Crystal, Symmetry, Case, Functional, Smallest eigenvalue of the on-site force-constant matrix of Pb [eV/Å²], on-site IFC of Pb (intermediate axis) [eV/Å²], Maximum principal value of the onsite force-constant tensor Φii of the lead atom [eV/Å²]
β-Si3N4, P63/m, "substitutional Pb on the Si site (Pb_Si), neutral charge state", r2SCAN, 23.6, 28.0, 33.5